Within CCSD(T)//ωB97X-D3(BJ), the gas-phase dissociative electron attachment e⁻ + ZnEt(iPr) → ZnEt + iPr⁻ (remark: not checked against measurements) is found to have a 0 K thermochemical threshold energy of 2.99 eV. Within r2SCAN+rVV10//rev-vdW-DF2, the reaction Ti(CH3CH(CH2)O)(CH3CH(CH3)O)3* → Ti(CH3CH(CH3)O)3* + CH3CH(CH2)O* on Si/Ti-terminated Ti5Si3(0001) (remark: this method puts whole depositions too far uphill; run without spin, with rev-vdW-DF2's change with spin added; the program warned about an electronic state) is found to have an energy of reaction with all species adsorbed separately of -1.04 eV. The band of the symmetric N-C stretch of CH2 bonded to C and N (mixed with the C-C stretch of CH3 bonded to C; rock of CH3 bonded to C; the higher in wavenumber of 2 such; one mode per cell) at the reacting site after the step Si-H* + Hf(NEt2)4 → Si-Hf(NEt2)3* + HNEt2 on H-terminated Si(100)-(2×1) (one H per dimer atom) (lateral cell size 1.2 nm²) was studied in r2SCAN+rVV10 (remark: not checked against measurements; the product may have lower forms), where its surface-normal component of the infrared intensity per cell equals 0.3 km/mol. Within GGA-PBEsol, the band of the symmetric C-H stretch of CH3 bonded to N (5 modes per cell) at the reacting site after the step La-O-H* + Hf(NMe2)4 → La-O-Hf(NMe2)3* + HNMe2 (earlier: LaCp3 binds at O-H and loses Cp as CpH, then H2O replaces the grafted group's Cp with OH, releasing CpH (twice)) on (101)-oriented alpha-cristobalite SiO2 with 4.9 Q3 Si-OH surface sites per nm² (lateral cell size 1.6 nm²) (remark: such values missed their lab check in r2SCAN+rVV10; another conformer than in r2SCAN+rVV10; other bonds also changed, which the equation doesn't show; the product may have lower forms) is found to have a mean harmonic wavenumber weighted by IR intensity of 2863 1/cm. A Zn atom (bonded to 4 O at 1.92 to 2.01 Å) in amorphous Ga-Zn-O with Ga:Zn = 1:5 (melt-quench model no. 4, without defects) was studied in LAK on r2SCAN geometries (remark: such values missed their lab check; a learned potential made the glass; the sign means little, as η is near 1), where its ⁶⁷Zn NMR quadrupolar coupling parameter C_Q equals -12.0 MHz. Within r2SCAN on r2SCAN+rVV10 geometries, a surface Ni atom (bonded to 5 Si, and to Ta of the adsorbate; 0.2 Å below the adsorbate-free surface's top heavy atom) beside intact adsorbed TaF5 on bare Pnma-NiSi(010) (shortest cell edge along b) (adsorbed at an areal density of 0.89/nm²) (remark: the thin slab distorts; the surface is metastable, as it has a lower form; partly dissociated, with a bond stretched by over 18%; at best metastable, as a reacted form is lower) is found to have a ground-state partial charge on Ni from Bader analysis of -0.73 e and a Bader charge of Ni with the core hole (hole charge included) of -0.34 e. Magnesium-site indium in cubic ordered Mg0.125Zn0.875Se (space group F-43m, #216) (alloy with an ordered atomic arrangement) was studied in r2SCAN with HSE06 band edges (remark: this method missed its lab check), where its maximum stable charge state, q_max equals 1 e and its lowest thermodynamically stable charge state equals 0.00 e. Randomly distributed substitutional Ir on Mo sites in cubic Mo (space group Im-3m, #229) (3.0 defects per 100 lattice sites) was studied in GGA-PBEsol, where its smallest nearest-neighbour separation between iridium atoms equals 2.88 Å, its shortest Ir–Mo distance equals 2.64 Å and its smallest nearest-neighbour separation between molybdenum atoms equals 2.61 Å. The reaction Ge-Se + NH3 → Ge-NH2 + H-Se of one molecule with one Ge-Se bond in amorphous GeSe2 (at one 2.38 Å bond picked as typical, with the attacked Ge bonded to 4 Se, and the leaving Se to 2 Ge at an angle of 80° to the bond) was studied in r2SCAN on r2SCAN+rVV10 geometries (remark: barely checked against measurements; a learned potential made the glass; probably about 0.2 eV too low, to judge by coupled cluster on molecules; a higher saddle may lie on the way), where its transition-state energy relative to the gas-phase molecule and pristine glass equals 1.22 eV and its activation barrier ΔE‡ referenced to the molecule's most stable precursor state at the bond equals 1.53 eV. Within r2SCAN + T-matrix and Boltzmann transport, zinc-site sodium in rhombohedral ZnInGaO4 (space group R3m, #160) (modeled as ordered, q = -1 defects at 1E20/cm³, no phonon scattering by electrons or holes) (remark: this method missed its lab check on dopants that give free carriers; the defect's scattering is probably a little low; the change in the bonds probably reaches beyond the atoms calculated; the real, disordered material conducts heat much less well) is found to have a mean phonon scattering rate at 0.5 THz due solely to defect-induced IFC changes of 0.014 ns⁻¹, a mean phonon scattering rate at 1 THz due solely to defect-induced IFC changes of 0.24 ns⁻¹ and a mean phonon scattering rate at 1.5 THz due solely to defect-induced IFC changes of 2.1 ns⁻¹. Gallium-site indium complexed with gallium-site iron in beta-Ga2O3 (space group C2/m, #12) (charge +1, spin 2, on the Ga site with 6 O at a mean 2.00 Å and the Ga site with 6 O at a mean 2.00 Å, about C1 symmetry, nucleus: Fe with 6 O at 1.82 to 2.10 Å, part of the defect and with the most spin) was studied in r2SCAN on HSE06 geometries (remark: transition-metal guests' couplings missed their lab check; the ground state is unsure; the orbital term is left out, and may be large), where its A_iso(⁵⁷Fe) equals -14.1 MHz and its ⁵⁷Fe dipolar hyperfine parameter A_dip (A∥ = A_iso + 2A_dip) equals 3.29 MHz. Within HISS, antisite boron on the nitrogen sublattice in cubic BN (total spin moment of 1 μB in the -1 charge state and 0 μB in the -2 charge state) (remark: such values missed their lab check) is found to have an emission FWHM at 0 K for electron capture in charge state -1 of 0.78 eV and an emission bandwidth at 0 K for hole capture by a center of charge -2 of 0.77 eV. a Si vacancy near the interface of nitrided SiO2 on the polar faces of 4H-SiC (6.4 Å into the 4H-SiC from interface 2, the C face, (000-1), of 4H-SiC against nitrided SiO2, at a site bonded to 4 C) was studied in TASK (remark: one site in one model; the same calculation in HSE06 missed its lab check), where its U_eff = E(q+1) + E(q−1) − 2E(q) at q = -2 equals 0.44 eV and its U_eff = E(q+1) + E(q−1) − 2E(q) at q = -3 equals 0.49 eV. An O atom (bonded to 2 In and 1 Zn; 2.88 Å from the defect) at an O vacancy with one H 2.2 Å away (charge -1; as H on metal; the missing O was bonded to 1 In, 1 Ga and 2 Zn; the metals nearest to the vacant site are Zn at 1.4 Å, Ga at 1.5 Å, Zn at 2.0 Å, In at 2.4 Å and Zn at 3.4 Å) in amorphous In-Ga-Zn oxide (In:Ga:Zn = 4:2:3) was studied in r²SCAN (remark: such values missed their lab check; a learned potential made the glass; it may ionize in a larger cell; metals trap two of the electrons, and in HSE06 such forms are almost never as stable as charge +1), where its ¹⁷O quadrupole coupling constant (C_Q) equals 4.43 MHz and its η (EFG) equals 0.42. Within HISS, O at an interstitial site near the interface between the MoS2 monolayer and its amorphous HfO2 overlayer (0.4 Å into the monolayer MoS2 from interface 1, bonded to 3 Hf at charge +1, bonded to 3 Hf at charge -2) (remark: one site in one model; a metastable level in HSE06; its depth differs with its charge; the same calculation in HSE06 missed its lab check) is found to have a CTL (-1/-2) referenced to the VBM of single-layer MoS2 of 0.73 eV. Zn interstitial at the Ga-core Lomer dislocation in cubic GaAs (space group F-43m, #216) (Burgers vector 1/2⟨110⟩, line along ⟨110⟩, glide plane (001), core structure: 5/7 ring, one defect per 16.0 Å of line) was studied in HSE06 on r2SCAN geometries (remark: the same calculation in r2SCAN missed its lab check in Si; may be much too strong, as the cell's other dislocations add to the shear; the crystal between the cell's cores is strongly sheared), where its dislocation binding energy of the defect with charge 0, positive if attractive equals 1.71 eV. Within G₀W₀@r2SCAN + r2SCAN relaxation energies, magnesium-site rhodium in sellaite (MgF2) (remark: less sure for a partly filled d or f shell; the host's gap may be too narrow; not converged with the cell's size; not checked against measurements) is found to have an E(1+/0) - E_VBM of 6.06 eV. the gas-phase proton-transfer reaction BBr3 + (CH3)2NNH2 → BBr2NHN(CH3)2 + HBr was studied in transition-state theory with Eckart tunneling on ωB97M-V//ωB97X-D3(BJ) (remark: this method missed its lab check on rates; overstated, as the saddle lies below the reactants), where its decadic logarithm of the fraction of reactive collisions in the infinite-pressure limit at 100 °C equals -4.6, its decadic logarithm of the fraction of reactive collisions in the infinite-pressure limit at 200 °C equals -5.0, its decadic logarithm of the fraction of reactive collisions in the infinite-pressure limit at 300 °C equals -5.2 and its decadic logarithm of the fraction of reactive collisions in the infinite-pressure limit at 400 °C equals -5.3. Within scalar-relativistic r2SCAN, an isolated pair of neutral Lu and Hg atoms (lowest electronic state found) is found to have an energy gap between the two lowest electronic configurations found at 1.6 Å of 0.29 eV, an energy gap between the two lowest electronic configurations found at 1.8 Å of 0.05 eV, an energy gap between the two lowest electronic configurations found at 2 Å of 0.28 eV, an energy gap between the two lowest electronic configurations found at 2.2 Å of 0.48 eV, an energy gap between the two lowest electronic configurations found at 2.4 Å of 0.67 eV and an energy gap between the two lowest electronic configurations found at 2.6 Å of 0.49 eV. Within DD-PBE0 on HSE06 geometries, oxygen-site nitrogen complexed with oxygen-site carbon in monoclinic ZrO2 (charge +2, spin 1/2, on the O site with 3 Zr at a mean 2.09 Å and the O site with 3 Zr at a mean 2.09 Å, about C1 symmetry, nucleus: Zr with 6 O at 2.04 to 2.29 Å and 1 C at 2.41 Å, 2.41 Å from the atom with the most spin) is found to have a spin-up minus spin-down electron count in the atom's Voronoi cell of 0.053 electrons. Oxygen-site carbon in orthorhombic ordered Mg0.5Zn0.5O (space group Pmc21, #26) (ordered alloy, substitution at a 2a site surrounded by 2 magnesium and 2 zinc atoms on average 1.98 Å away, atoms exchanged with the pure elemental phases) was studied in r2SCAN with HSE06 band edges (remark: not checked against measurements), where its midgap formation energy equals 8.32 eV and its preferred defect charge q with the electron chemical potential at mid-gap equals 0.00 e. Cd migration by the vacancy mechanism in W2C (space group P-31m) (on W's site, paired with a vacancy of W, rich limits set by the pure elements or spontaneous vacancies, ignoring other compounds) was studied in optB86b-vdW on r2SCAN geometries (remark: the same calculation in r2SCAN missed its lab check; diffusion in real samples may be far faster), where its W-rich activation energy for diffusion via equilibrium vacancies equals 4.57 eV and its C-rich activation energy for diffusion via equilibrium vacancies equals 4.49 eV. Within LAK on r2SCAN geometries, an O atom (bonded to 1 In and 3 Zn; 3.27 Å from the defect) at an O vacancy (charge +2; the missing O was bonded to 2 In and 2 Zn; nearest metals In at 2.4 Å, Zn at 2.5 Å, Zn at 2.7 Å, In at 2.8 Å and Zn at 2.9 Å) in amorphous In-Zn oxide (In:Zn = 1:2) (remark: such values missed their lab check; a learned potential made the glass; includes a lasting rearrangement of the glass) is found to have a ¹⁷O quadrupole coupling constant (C_Q) of 2.18 MHz. Within optB88-vdW//rev-vdW-DF2, the reaction Ir(MeCp)(cod)* + O* → Ir(cyclo[CCH2CH2CHCHCH2CH2CH])(MeCp)* + OH* on Ir(111) precovered with 5.0 O per nm² (1.61 nm² cell, cod: 1,5-cyclooctadiene) (remark: the same calculation in rev-vdW-DF2 missed its lab check on clean surfaces' barriers) is found to have a ΔE‡ from the separately adsorbed reactants of 1.14 eV. Within r²SCAN, an O atom (bonded to 3 In; 2.61 Å from the defect) at an O vacancy with one H 2.3 Å away (charge -1; as H on metal; the missing O was bonded to 3 In and 1 Ga; the metals nearest to the vacant site are Ga at 1.8 Å, In at 2.1 Å, In at 2.3 Å, In at 2.7 Å and Zn at 3.0 Å) in amorphous In-Ga-Zn oxide (In:Ga:Zn = 3:1:2) (remark: such values missed their lab check; a learned potential made the glass; the structure isn't a minimum in HSE06; it may ionize in a larger cell; metals trap two of the electrons, and in HSE06 such forms are almost never as stable as charge +1) is found to have a ¹⁷O quadrupole coupling constant (C_Q) of 3.95 MHz and a η (EFG) of 0.42. Within rev-vdW-DF2, Al(CH3)ClF/D0_23-ZrAl3(110) (Al-terminated) (remark: this method missed its lab check on binding energies) is found to have a harmonic free energy of adsorption at 10 Pa and 200 °C of -0.66 eV, a harmonic free energy of adsorption at 10 Pa and 300 °C of -0.39 eV and a harmonic free energy of adsorption at 10 Pa and 400 °C of -0.13 eV. AlAs:Zn (F-43m, [Zn] = 1.4×10²¹ cm⁻³, 6.25% of the Al sublattice) (neutral dopants in a periodic supercell, undoped r2SCAN lattice parameters, without SOC) was studied in HSE06 on r2SCAN geometries (remark: not checked against measurements), where its hole Fermi energy (Ev − EF) with the acceptors replaced by host atoms and their holes compensated by jellium equals 0.241 eV. The band of the bend of OH bonded to two Al and Ru (mixed with the bend of OH bonded to two Al; the highest in wavenumber of 3 such; one mode per cell) at the reacting site after the step O-H* + RuCp2 → O-Ru(C5H5)* + CpH on hydroxylated α-Al2O3(0001), with 15.3 bridging OH per nm² (1.4 nm² cell) was studied in r2SCAN+rVV10 (remark: not checked against measurements; the product may have lower forms), where its surface-normal component of the infrared intensity per cell equals 17 km/mol. Within r²SCAN, a Ga atom (bonded to 4 O; to 5 O without the defect; 3.85 Å from the defect) at an O vacancy (charge +2; the missing O was bonded to 2 Ga and 2 Zn; nearest metals Ga at 2.0 Å, Zn at 2.4 Å, Ga at 2.8 Å, Zn at 2.9 Å and Zn at 3.3 Å) in amorphous mixed oxide of indium, gallium and zinc in the atomic proportions 1:4:1 (remark: not checked against measurements; a learned potential made the glass; without the cell's charged background, about 0.2 eV higher per unit of positive charge; with the core hole its sign may differ) is found to have an initial-state contribution to the Ga 1s binding energy shift from the average over Ga atoms in the defect-free film of 0.12 eV and a change in the atom's initial-state Ga 1s binding energy on introducing the defect of 0.18 eV. GaN(0001) with 75% of the surface Ga atoms terminated by NH2 and 25% by NH3, after adsorption of 5.7 HCl/nm² (lateral cell area of 1.05 nm²) was studied in r2SCAN+rVV10 (remark: a rebuilt layer, which a real surface needn't reach; from a provisional projection; the polar slab has an unscreened field), where its initial-state average ICOHP of the back bonds to Ga left unbroken, for surface N that gains 1 added H neighbours equals -5.78 eV and its mean ICOHP of the intact N–Ga back bonds after modification, for surface N bonded to 1 added H equals -5.56 eV. Randomly distributed substitutional F on Co sites in cubic CoSi2 (space group Fm-3m, #225) (36% of Co sites, equivalent to 12.1 per 100 total lattice sites) was studied in GGA-PBEsol (remark: the lattice partly rebuilt itself on relaxing; a cell changed shape, which a film might not allow), where its crystallographic density Dx equals 4.22 g/cm3 and its ΔV/V0 vs. the defect-free crystal with equal site count (uncertainty ≥ 0.5 percentage points) equals 5.5 %. Within rev-vdW-DF2, SiH3Cl(ads) → SiH3(ads) + Cl(ads) over Cl-precovered (8.5 per nm²) Co/Si-terminated CoSi(100) (simulation cell of 1.17 nm² in the surface plane) (remark: this method missed its lab check on clean surfaces' barriers; the saddle has no imaginary mode on a rigid slab; the layer rearranges into a higher form than its reference, and a lower one may exist; it binds differently on the clean surface) is found to have a difference in gas-referenced transition-state energy between the covered and clean surfaces (covered − clean) of 4.15 eV.